Relaxed structures from a DFT study of the recoil ejection of F from the surface of a rearranged form of fluorinated wurtzite ZnO(10-10), with F

They can include metastable forms, forms that only their symmetry keeps from distorting, and reference structures, such as a clean host or a free molecule. Many lattices were held, and may come from another functional. Learned potentials proposed many of the starting structures, and made any amorphous part.

A slab (32 F, 48 O and 64 Zn atoms), relaxed in r2SCAN with the first 72 atoms held:
144
Lattice="12.9027 0 0 0 10.3924 0 0 0 26.8" pbc="T T F"
F 0.228 5.084 2
F 6.679 5.086 2.002
F 0.231 10.291 2
F 6.679 10.28 2.001
F 3.348 4.795 2.56
F 9.801 4.792 2.568
F 3.35 9.99 2.565
F 9.803 9.985 2.575
Zn 5.143 0.086 3.165
Zn 11.598 0.092 3.163
Zn 5.142 5.278 3.165
Zn 11.596 5.282 3.166
Zn 1.609 5.006 3.352
Zn 8.059 5.004 3.354
Zn 1.609 10.204 3.354
Zn 8.057 10.197 3.355
O 4.894 1.881 3.752
O 11.345 1.885 3.753
O 4.891 7.072 3.755
O 11.343 7.074 3.755
F 1.657 1.815 3.924
F 8.106 1.809 3.923
F 1.655 7.01 3.924
F 8.105 7.008 3.924
Zn 6.365 2.623 4.646
Zn 12.816 2.628 4.646
O 0.067 4.546 4.565
O 6.515 4.541 4.564
Zn 6.362 7.818 4.645
Zn 12.815 7.821 4.645
O 0.065 9.74 4.562
O 6.511 9.736 4.564
Zn 3.394 2.386 4.68
Zn 9.843 2.387 4.68
Zn 3.392 7.582 4.68
Zn 9.843 7.583 4.68
F 2.96 4.326 4.984
F 9.396 4.321 4.989
F 2.952 9.521 4.987
F 9.393 9.515 4.994
Zn 0.012 5.168 6.414
Zn 6.464 5.165 6.413
Zn 0.011 10.362 6.412
Zn 6.462 10.361 6.413
O 0.014 1.943 6.505
O 6.466 1.941 6.506
O 0.015 7.141 6.506
O 6.466 7.138 6.506
O 3.229 1.921 6.574
O 9.68 1.92 6.573
O 3.228 7.118 6.574
O 9.68 7.115 6.574
Zn 3.212 5.186 6.766
Zn 9.664 5.185 6.766
Zn 3.213 10.382 6.767
Zn 9.664 10.382 6.767
Zn 1.595 2.583 7.441
Zn 4.875 2.57 7.447
Zn 8.046 2.583 7.441
Zn 11.327 2.569 7.447
Zn 1.595 7.781 7.441
Zn 4.876 7.765 7.447
Zn 8.047 7.78 7.441
Zn 11.326 7.766 7.447
O 1.552 4.545 7.519
O 4.884 4.542 7.481
O 8.002 4.544 7.52
O 11.336 4.541 7.481
O 1.551 9.742 7.519
O 4.884 9.737 7.481
O 8.002 9.741 7.52
O 11.336 9.738 7.481
O 1.573 1.948 9.325
O 4.801 1.895 9.289
O 11.339 1.948 9.303
Zn 11.309 5.191 9.338
O 8.039 7.165 9.313
O 11.303 7.165 9.316
O 8.008 1.959 9.364
Zn 1.61 5.198 9.371
Zn 4.916 5.208 9.359
Zn 8.04 5.191 9.406
O 1.623 7.173 9.37
O 4.833 7.181 9.369
Zn 4.845 10.299 9.396
Zn 1.602 10.371 9.398
Zn 7.971 10.375 9.393
Zn 11.297 10.384 9.358
Zn 3.215 2.616 10.139
Zn 9.679 2.581 10.117
Zn 9.668 7.86 10.129
O 0.008 4.47 10.222
O 9.698 4.523 10.24
Zn 6.371 2.56 10.279
O 6.452 4.491 10.318
O 3.25 4.572 10.286
Zn 12.894 7.793 10.314
O 3.206 9.713 10.325
O 9.653 9.807 10.306
Zn 0 2.496 10.408
Zn 3.227 7.73 10.398
Zn 6.466 7.787 10.373
O 6.437 9.776 10.42
O 12.879 9.773 10.357
F 2.822 1.758 11.928
F 10.309 1.947 11.898
F 9.629 6.955 11.88
F 5.521 1.858 11.975
Zn 12.879 5.116 12.012
O 6.537 6.995 12.115
O 12.838 7.07 12.108
Zn 9.577 0.046 12.183
Zn 12.801 0.087 12.172
Zn 9.684 4.893 12.175
Zn 3.419 5.194 12.159
Zn 3.426 10.256 12.199
O 0.045 2 12.331
Zn 6.452 5.029 12.273
F 7.961 1.284 12.43
O 3.221 7.162 12.373
Zn 6.444 10.34 12.373
F 1.668 4.439 12.887
F 8.158 9.241 12.957
F 1.579 9.652 12.957
F 11.207 9.734 12.991
O 8.098 4.497 13.096
O 11.355 4.801 13.143
O 4.837 4.522 13.15
Zn 1.507 7.582 13.177
O 4.881 9.633 13.163
Zn 5.056 7.717 13.25
Zn 7.99 7.27 13.503
Zn 1.525 2.472 13.553
Zn 11.564 2.881 13.633
Zn 11.485 6.854 13.645
Zn 4.854 2.762 13.759
Zn 8.162 2.787 13.881
F 9.734 7.126 14.387
F 3.181 2.124 14.456
F 9.91 2.291 14.488
F 6.486 2.164 14.599
F 0.253 7.325 14.639
F 6.4 7.35 14.666
F 0.146 2.753 14.89
